Computed values

According to PBEsol, anatase (TiO2) (ε_biax = -3% in the (001) plane) has a lowest zone-center optical phonon frequency (negative if imaginary) of 132.9 cm^-1, a mean clamped-ion dielectric constant of 6.566, a directionally averaged long-wavelength refractive index of 2.562 and a Δn (ne − no) of -0.133. As measured, unstrained TiO2 (anatase, I41/amd) has an electronic permittivity of 6.25 (at 600 nm), a refractive index of 2.6 (at 589 nm, single value) and a size of the birefringence of 0.073 (at 589 nm, uniaxial negative).

According to PBEsol, Cr3AlN2 (P63/mmc) has a lowest zone-center optical phonon frequency (negative if imaginary) of 62.76 cm^-1.

According to MACE-MPA-0 (machine-learned potential), Pd2NdSrAs2 (Imm2) has a lowest zone-center optical phonon frequency (negative if imaginary) of 36.55 cm^-1.

At the SevenNet-l3i5 (machine-learned potential) level, Mn5Fe2Ni7 (P4/mmm) shows a lowest zone-center optical phonon frequency (negative if imaginary) of 60.96 cm^-1.

According to PET-OMat-S+D3(BJ) (machine-learned potential), C13H12N2O2 (P-1) (at 2 GPa) has a lowest zone-center optical phonon frequency (negative if imaginary) of 69.16 cm^-1.

According to PET-OMat-S (machine-learned potential), Ni4YSi6 (I-42m) has a lowest zone-center optical phonon frequency (negative if imaginary) of -26.68 cm^-1.

At the PBEsol level, Cd2Pb3S5 (I4/mmm) shows a lowest zone-center optical phonon frequency (negative if imaginary) of -61.71 cm^-1.

According to PET-MAD-S 1.6 (machine-learned potential), Ca5SrTe6 (C2/m) has a lowest zone-center optical phonon frequency (negative if imaginary) of 68.85 cm^-1.